With r2SCAN+rVV10, we obtain for SbAsTe$_2$I$_2$ in Cm, No. 8 a D$_{calc}$ of 5.57 g/cm3, an energy relative to competing phases of 9 meV/atom and a cohesion energy of 2.48 eV atom⁻¹.
With DFT (PBEsol), we obtain for ZnPd(CN)$_2$ in Cmcm, No. 63 a D$_{calc}$ of 3.91 g/cm3 and a total DOS at the Fermi energy of 0.08 per eV per atom.
With r2SCAN+rVV10, we obtain for Rb$_2$Zr(BO$_3$)$_2$ in R-3m, No. 166 a D$_{calc}$ of 4.22 g/cm3 and a cohesion energy of 6.26 eV atom⁻¹.
Calculations on K$_3$ZrBBr$_{10}$ in R3m, No. 160 with DFT (r2SCAN) yield a D$_{calc}$ of 2.74 g/cm3, an energy relative to competing phases of 31 meV/atom and a cohesion energy of 3.35 eV atom⁻¹.